1. Nb5Mo4Mn [P4/mmm]: r2SCAN (remark: With all its spins parallel, the crystal lies 18 meV per spin above this order in r2SCAN, which is far more than in the model. So its spins don't follow the model, and none of these values can be relied on) magnetic transition temperature (MFA) 1240 K, Weiss constant θ 1240 K
2. Sr₂EuAsCl₃ [P4/mmm]: r2SCAN+U magnetic transition temperature (MFA) 20 K, Weiss constant θ -20 K, width of the magnon spectrum 1.5 meV, maximum magnon velocity v_max 1.3 km s⁻¹, lowest spin-wave speed c_min 0.10 km s⁻¹
3. Fe2GeO5 [Cmcm]: r2SCAN magnetic transition temperature (MFA) 565 K, Weiss constant θ -641 K, width of the magnon spectrum 63 meV, maximum magnon velocity v_max 30 km s⁻¹, lowest spin-wave speed c_min 4.2 km s⁻¹
4. CuRuO₃F [P1̄]: r2SCAN magnetic transition temperature (MFA) 327 K, width of the magnon spectrum 159 meV, maximum magnon velocity v_max 27 km s⁻¹
5. CsCr₃S₃ [P6₃/m]: r2SCAN magnetic transition temperature (MFA) 767 K, width of the magnon spectrum 192 meV, lowest spin-wave speed c_min 7.6 km s⁻¹
6. Ruddlesden-Popper Sr₄Fe₃O₁₀: r2SCAN magnetic transition temperature (MFA) 797 K, Weiss constant θ 783 K, width of the magnon spectrum 246 meV
7. RbCr3Se3 [P63/m]: r2SCAN magnetic transition temperature (MFA) 914 K, width of the magnon spectrum 207 meV
8. CaSc₅In₃ [P6₃/mcm]: r2SCAN magnetic transition temperature (MFA) 204 K, Weiss constant θ 203 K
9. Mn₃Ta₂O₈ [I4₁/a]: r2SCAN+U magnetic transition temperature (MFA) 91 K
10. TlIrTeO₆ [Imma]: r2SCAN (remark: With all its spins parallel, the crystal lies 49 meV per spin above this order in r2SCAN, which is far more than in the model. So its spins don't follow the model, and none of these values can be relied on) magnetic transition temperature (MFA) 86 K, Weiss constant θ -62 K
11. CaFeO3 [Pnma]: r2SCAN magnetic transition temperature (MFA) 598 K, Weiss constant θ 592 K
12. Ti₅Ga₂Sn [I4/mcm]: r2SCAN magnetic transition temperature (MFA) 336 K, Weiss constant θ 336 K
13. Cs3Rh2O6 [R-3]: r2SCAN magnetic transition temperature (MFA) 796 K
14. SrMnO₂Br [Cmcm]: r2SCAN magnetic transition temperature (MFA) 226 K, Weiss constant θ -240 K, width of the magnon spectrum 29 meV, maximum magnon velocity v_max 12 km s⁻¹
15. FeTaO4 [C2/m]: r2SCAN magnetic transition temperature (MFA) 405 K
16. BaMnO₂I [Cmcm]: r2SCAN magnetic transition temperature (MFA) 204 K, Weiss constant θ -219 K